DFT results

We ran OFR2 on Cu2MgGeSe4 (I-42m) (on the lattice of Cu2CdGeSe4) and found that its calculated Eg (direct) is 0.183 eV. When Sn4GeTe5 (I4) is calculated with PBEsol (remark: without LO-TO splitting), the highest Γ-point phonon frequency is 121 cm⁻¹.